DFT results

single Cs atom on a freestanding hexagonal-phase SiO2 bilayer, pristine was studied in rev-vdW-DF2 on r2SCAN+rVV10 geometries (remark: the same calculation in r2SCAN+rVV10 missed its lab check), where its binding energy at the most stable site, relative to the free atom (positive = bound) equals 0.85 eV and its energy at the top of the pass-through barrier, relative to the atom far from the sheet equals 2.08 eV.
Within RPBE on r2SCAN+rVV10 geometries, one Ni atom on freestanding single-layer h-BN with an isolated N monovacancy (remark: the same calculation in r2SCAN+rVV10 missed its lab check) is found to have a binding energy at the most stable site, relative to the free atom (positive = bound) of 4.20 eV, an energy at the top of the pass-through barrier, relative to the atom far from the sheet of -1.42 eV, an energy of the most strongly bound site measured from the adatom state on the pristine sheet of -3.78 eV and an energy of the penetration transition state referenced to the adatom on the pristine sheet of -0.99 eV.
Within RPBE on r2SCAN+rVV10 geometries, one Pt atom on free-standing graphene with a trivacancy (remark: the same calculation in r2SCAN+rVV10 missed its lab check) is found to have a binding energy at the most stable site, relative to the free atom (positive = bound) of 7.09 eV and an energy of the most strongly bound site measured from the adatom state on the pristine sheet of -6.00 eV.
Within RPBE-D3(0) on r2SCAN+rVV10 geometries, an isolated O atom on suspended monolayer h-BN with one B monovacancy (remark: barely checked against measurements) is found to have a binding energy at the most stable site (relative to the free atom, positive if bound) of 5.19 eV, an energy relative to ½ O2 (at its deepest site) of -2.31 eV and an energy relative to an adatom on the pristine sheet (at its deepest site) of -3.59 eV.
Within r2SCAN+rVV10 on rev-vdW-DF2 geometries, one Nb atom on free-standing monolayer 1H-TaS2 with O in place of one S of the upper face (remark: this method missed its lab check; noisy, as this method makes the sheet falsely magnetic) is found to have a binding energy at the most stable site, relative to the free atom (positive = bound) of 6.50 eV, an energy at the top of the pass-through barrier, relative to the atom far from the sheet of -3.26 eV, an energy of the most strongly bound site measured from the adatom state on the pristine sheet of -0.57 eV and an energy of the penetration transition state referenced to the adatom on the pristine sheet of 2.68 eV.
GaSe monolayer, free-standing, with one top-side Se point vacancy and one W atom was studied in rev-vdW-DF2 on r2SCAN+rVV10 geometries (remark: the same calculation in r2SCAN+rVV10 missed its lab check), where its binding energy at the most stable site, relative to the free atom (positive = bound) equals 6.63 eV, its energy at the top of the pass-through barrier, relative to the atom far from the sheet equals -1.60 eV, its energy of the most strongly bound site measured from the adatom state on the pristine sheet equals -5.43 eV and its energy of the penetration transition state referenced to the adatom on the pristine sheet equals -0.40 eV.
Within PBEsol on rescaled r2SCAN geometries, the Ru_Cu-C_i pair in Cu (Fm-3m) (108-atom host supercell) (remark: not checked against measurements) is found to have a binding energy of the lowest-energy configuration found (positive = attractive) of 1.007 eV.
Within rev-vdW-DF2 on r2SCAN+rVV10 geometries, single V atom on freestanding pristine monolayer 1H-MoSe2 (remark: the same calculation in r2SCAN+rVV10 missed its lab check) is found to have a binding energy at the most stable site, relative to the free atom (positive = bound) of 2.77 eV.
lone copper atom on a free-standing one-layer 1T-HfSe2 membrane with two Se vacancies, one in each face and as near each other as possible was studied in rev-vdW-DF2 on r2SCAN+rVV10 geometries (remark: the same calculation in r2SCAN+rVV10 missed its lab check; the empty opening is metastable), where its binding energy at the most stable site, relative to the free atom (positive = bound) equals 3.54 eV, its energy at the top of the pass-through barrier, relative to the atom far from the sheet equals -3.03 eV, its energy of the most strongly bound site measured from the adatom state on the pristine sheet equals -1.01 eV and its energy of the penetration transition state referenced to the adatom on the pristine sheet equals -0.49 eV.
Within RPBE on r2SCAN+rVV10 geometries, one Rh atom on free-standing pristine monolayer GaSe (remark: the same calculation in r2SCAN+rVV10 missed its lab check) is found to have a binding energy at the most stable site, relative to the free atom (positive = bound) of 4.18 eV and an energy at the top of the pass-through barrier, relative to the atom far from the sheet of -2.08 eV.
lone aluminum atom on a free-standing one-layer 1H-MoS2 membrane with a small pore of two neighbouring missing S columns was studied in rev-vdW-DF2 on r2SCAN+rVV10 geometries (remark: the same calculation in r2SCAN+rVV10 missed its lab check), where its binding energy at the most stable site, relative to the free atom (positive = bound) equals 2.84 eV, its energy at the top of the pass-through barrier, relative to the atom far from the sheet equals -1.65 eV, its energy of the most strongly bound site measured from the adatom state on the pristine sheet equals -1.34 eV and its energy of the penetration transition state referenced to the adatom on the pristine sheet equals -0.15 eV.
Within RPBE on r2SCAN+rVV10 geometries, Re on free-standing graphene with a quadruple vacancy formed by removing one C and its three nearest neighbours (remark: the same calculation in r2SCAN+rVV10 missed its lab check; a second code binds it more weakly) is found to have a binding energy at the most stable site, relative to the free atom (positive = bound) of 4.76 eV.
single Cu atom on free-standing graphene with a six-atom vacancy (one ring removed) whose 6 edge atoms are substituted by N was studied in r2SCAN+rVV10 (remark: this method missed its lab check), where its binding energy at the most stable site, relative to the free atom (positive = bound) equals 3.68 eV, its energy of the Cu atom at its global minimum site, bulk Cu as reference equals 0.46 eV and its energy of the most strongly bound site measured from the adatom state on the pristine sheet equals -3.05 eV.
Within PBEsol on rescaled r2SCAN geometries, the In-Zn complex formed by replacing two Ag atoms with one In and one Zn in Ag (Fm-3m) (3.01 Å pair in a 108-site cell, parent sites 2.90 Å apart, 4 host atoms common to both first shells) (remark: the same calculation in r2SCAN missed its lab check on indium's pairs in Cu and Ag) is found to have a binding energy of the complex (positive if association is favoured) of -0.060 eV.
a single S atom on freestanding graphene with a pore formed by removing one C₆ ring and replacing the 6 edge atoms with O was studied in rev-vdW-DF2 on r2SCAN+rVV10 geometries (remark: barely checked against measurements), where its binding energy at the most stable site (relative to the free atom, positive if bound) equals 1.96 eV.
Within HSE06+rVV10 on r2SCAN+rVV10 geometries, single Na atom on suspended graphene with one C vacancy and N substituted at all 3 rim sites (remark: the same calculation in r2SCAN+rVV10 missed its lab check) is found to have a binding energy at the most stable site, relative to the free atom (positive = bound) of 3.38 eV, an energy at the top of the pass-through barrier, relative to the atom far from the sheet of 1.22 eV, an energy of the most strongly bound site measured from the adatom state on the pristine sheet of -2.58 eV and an energy of the penetration transition state referenced to the adatom on the pristine sheet of 2.01 eV.
one Sn atom on free-standing pristine graphene was studied in RPBE on r2SCAN+rVV10 geometries (remark: the same calculation in r2SCAN+rVV10 missed its lab check), where its binding energy at the most stable site, relative to the free atom (positive = bound) equals -0.03 eV and its energy at the top of the pass-through barrier, relative to the atom far from the sheet equals 10.38 eV.
a single K atom on free-standing graphene with a mono-H-terminated divacancy (4 rim atoms, one H each) was studied in RPBE on r2SCAN+rVV10 geometries (remark: the same calculation in r2SCAN+rVV10 missed its lab check), where its binding energy at the most stable site, relative to the free atom (positive = bound) equals 0.99 eV, its energy at the top of the pass-through barrier, relative to the atom far from the sheet equals 3.29 eV, its energy of the most strongly bound site measured from the adatom state on the pristine sheet equals -0.11 eV and its energy of the penetration transition state referenced to the adatom on the pristine sheet equals 4.17 eV.
Within HSE06+rVV10 on r2SCAN+rVV10 geometries, Na single atom on free-standing 1L 1H-MoS2 with an opposite-face S divacancy at minimum separation, at 2% biaxial tensile strain (remark: the same calculation in r2SCAN+rVV10 missed its lab check) is found to have a binding energy at the most stable site, relative to the free atom (positive = bound) of 2.71 eV, an energy at the top of the pass-through barrier, relative to the atom far from the sheet of 1.30 eV, an energy of the most strongly bound site measured from the adatom state on the pristine sheet of -0.88 eV and an energy of the penetration transition state referenced to the adatom on the pristine sheet of 3.13 eV.
one Hf atom on a perfect, vacancy-free 1T-PtS2 ML sheet (freestanding) was studied in rev-vdW-DF2 on r2SCAN+rVV10 geometries (remark: the same calculation in r2SCAN+rVV10 missed its lab check), where its binding energy at the most stable site, relative to the free atom (positive = bound) equals 8.05 eV and its energy at the top of the pass-through barrier, relative to the atom far from the sheet equals -5.15 eV.
one Cr atom on a perfect, vacancy-free 1T-HfSe2 ML sheet (freestanding) was studied in rev-vdW-DF2 on r2SCAN+rVV10 geometries (remark: the same calculation in r2SCAN+rVV10 missed its lab check), where its binding energy at the most stable site, relative to the free atom (positive = bound) equals 2.43 eV.
single V atom on unsupported 1H-phase MoS2 monolayer with a Mo vacancy and three of the S atoms bonded to it also missing, cut from the upper face was studied in HSE06+rVV10 on r2SCAN+rVV10 geometries (remark: the same calculation in r2SCAN+rVV10 missed its lab check), where its binding energy at the most stable site, relative to the free atom (positive = bound) equals 5.78 eV and its energy of the most strongly bound site measured from the adatom state on the pristine sheet equals -3.77 eV.
an isolated Mo atom on suspended defect-free graphene, strained 6% biaxially in tension was studied in rev-vdW-DF2 on r2SCAN+rVV10 geometries (remark: the same calculation in r2SCAN+rVV10 missed its lab check), where its binding energy at the most stable site, relative to the free atom (positive = bound) equals 1.44 eV and its energy at the top of the pass-through barrier, relative to the atom far from the sheet equals 2.29 eV.
Within RPBE on r2SCAN+rVV10 geometries, 1H-WSe2 monolayer, free-standing, with two side-by-side Se vacancies in the upper Se plane and one Sb atom (remark: the same calculation in r2SCAN+rVV10 missed its lab check) is found to have a binding energy at the most stable site, relative to the free atom (positive = bound) of 2.42 eV, an energy at the top of the pass-through barrier, relative to the atom far from the sheet of 3.16 eV, an energy of the most strongly bound site measured from the adatom state on the pristine sheet of -2.50 eV and an energy of the penetration transition state referenced to the adatom on the pristine sheet of 3.08 eV.
Within r2SCAN+rVV10, a single C atom on freestanding graphene with a pore formed by removing one C₆ ring and replacing the 6 edge atoms with N (remark: barely checked against measurements) is found to have a binding energy at the most stable site (relative to the free atom, positive if bound) of 4.06 eV.
one Pt atom on free-standing monolayer 1H-MoS2 with Nb in place of one Mo was studied in r2SCAN+rVV10 (remark: this method missed its lab check), where its binding energy at the most stable site, relative to the free atom (positive = bound) equals 3.52 eV, its energy at the top of the pass-through barrier, relative to the atom far from the sheet equals 0.40 eV, its energy of the Pt atom at its global minimum site, bulk Pt as reference equals 2.59 eV, its energy of the penetration transition state referenced to bulk Pt equals 6.51 eV, its energy of the most strongly bound site measured from the adatom state on the pristine sheet equals -0.41 eV and its energy of the penetration transition state referenced to the adatom on the pristine sheet equals 3.51 eV.
Within rev-vdW-DF2 on r2SCAN+rVV10 geometries, single Rh atom on freestanding pristine monolayer 1H-MoSe2 (remark: the same calculation in r2SCAN+rVV10 missed its lab check) is found to have a binding energy at the most stable site, relative to the free atom (positive = bound) of 3.01 eV and an energy at the top of the pass-through barrier, relative to the atom far from the sheet of -1.09 eV.
Within RPBE on r2SCAN+rVV10 geometries, Co adatom on freestanding O-doped divacancy graphene with 4 O atoms substituted at the vacancy edge (remark: the same calculation in r2SCAN+rVV10 missed its lab check) is found to have a binding energy at the most stable site, relative to the free atom (positive = bound) of 1.04 eV and an energy of the most strongly bound site measured from the adatom state on the pristine sheet of -0.90 eV.
Within RPBE on r2SCAN+rVV10 geometries, single Ni atom on freestanding 1T-HfS2 monolayer with one S vacancy in the top S layer (remark: the same calculation in r2SCAN+rVV10 missed its lab check) is found to have a binding energy at the most stable site, relative to the free atom (positive = bound) of 3.96 eV, an energy at the top of the pass-through barrier, relative to the atom far from the sheet of -2.13 eV, an energy of the most strongly bound site measured from the adatom state on the pristine sheet of -0.30 eV and an energy of the penetration transition state referenced to the adatom on the pristine sheet of 1.53 eV.
one Ni atom on free-standing single-layer trigonal-prismatic (1H) MoS2 with one top-face S vacancy, at 6% biaxial tensile strain was studied in r2SCAN+rVV10 (remark: this method missed its lab check), where its binding energy at the most stable site, relative to the free atom (positive = bound) equals 4.32 eV, its energy at the top of the pass-through barrier, relative to the atom far from the sheet equals -3.62 eV, its energy of the Ni atom at its global minimum site, bulk Ni as reference equals 0.53 eV, its energy of the penetration transition state referenced to bulk Ni equals 1.23 eV, its energy of the most strongly bound site measured from the adatom state on the pristine sheet equals -0.75 eV and its energy of the penetration transition state referenced to the adatom on the pristine sheet equals -0.05 eV.
Within RPBE on r2SCAN+rVV10 geometries, one Mg atom on free-standing monolayer h-BN with a 21.8° tilt boundary of pentagons and heptagons, with B-B bonds (remark: the same calculation in r2SCAN+rVV10 missed its lab check) is found to have a binding energy at the most stable site, relative to the free atom (positive = bound) of 0.01 eV, an energy at the top of the pass-through barrier, relative to the atom far from the sheet of 4.73 eV, an energy of the most strongly bound site measured from the adatom state on the pristine sheet of -0.07 eV and an energy of the penetration transition state referenced to the adatom on the pristine sheet of 4.67 eV.
Within r2SCAN+rVV10, one Zn atom on free-standing monolayer 1H-MoS2 with a 21.8° tilt boundary of pentagons and heptagons, with S-S bonds (remark: this method missed its lab check) is found to have a binding energy at the most stable site, relative to the free atom (positive = bound) of 1.05 eV, an energy of the Zn atom at its global minimum site, bulk Zn as reference of 0.63 eV and an energy of the most strongly bound site measured from the adatom state on the pristine sheet of -0.86 eV.